## Au4Y3Si4 (#71), Ag replacing Au (AgAu) (3-fold site), 25% Ag
r2SCAN+SOC results
DOS within ~0.4 eV of E_F: 0.354 states/eV per atom

## Zr7SnNb2C4N6 (Cm), middle pair
DFT-HSE06 results
DOS within ~0.4 eV of E_F: 0.211 states/eV per atom

## Cu5Ge (#65), neutral Ge-on-Cu antisite defect (GeCu) (site 1 of 3), 36-atom cell
DFT-HSE06 results
DOS within ~0.4 eV of E_F: 0.221 states/eV per atom

## ZrFeP (Pnma)
DFT-PBEsol results
DOS within ~0.4 eV of E_F: 0.719 states/eV per atom
shear modulus (VRH average): 131.3 GPa
VRH-averaged elastic modulus E: 328.2 GPa
Poisson's ratio (Voigt–Reuss–Hill average): 0.250
polycrystalline longitudinal elastic wave velocity v_l: 7.356 km/s
transverse sound velocity v_t of the polycrystalline aggregate: 4.249 km/s